Simulation summary

| crystal | space group | system | theory | remark | calculated E<sub>g</sub> [eV] |
|---|---|---|---|---|---|
| AsF5 | I4/m | -0.8% biaxial strain in the (001) plane | PBE+D3(BJ) | - | 3.68 |
| CaBe<sub>2</sub>N<sub>2</sub> | P-3m1 | - | GW (G₀W₀@LDA) | - | 3.57 |
| WMo<sub>2</sub>C<sub>3</sub> | P-6m2 | under 3 GPa | LDA | - | 0.00 |
| MnCo | P-6m2 | -3% strain applied along the [0001] axis | LDA (VWN) | - | 0.00 |
| AlB<sub>2</sub>N<sub>3</sub> | Cm | under +2.4% shear between [010] and [100] | rev-vdW-DF2 | - | 2.62 |
| SnPtSSe<sub>3</sub> | Pm | - | LDA | doubtful: the gap is so narrow that the bands may be crossed or inverted | 0.10 |
| TaWMo<sub>2</sub>Se<sub>8</sub> | Pmm2 | - | PBE+D3(BJ) | - | 0.00 |
| LuSc2N3 | Immm | - | HSE | - | 0.87 |